Formula & Case & Theory & Remark & Vacancy-mediated migration barrier of substitutional F on Ir sites along [1̄01], as an F–vacancy pair [eV] & Vacancy-mediated migration barrier of substitutional F on Ir sites along [12̄1], as an F–vacancy pair [eV] & Energy barrier for interstitial fluorine migration parallel to [1̄01] [eV] & Energy barrier for interstitial fluorine migration parallel to [12̄1] [eV] \\
\hline
F diffusion along the coherent interface of Ir(111) with Ru(0001) & 1:1 surface unit cells, twist angle 0°, in-plane strain in Ru of 0.5% and 0.5% & RPBE & the same calculation in r2SCAN missed its lab check; an idealized interface & 2.36 & 2.36 & 0.92 & 0.92 \\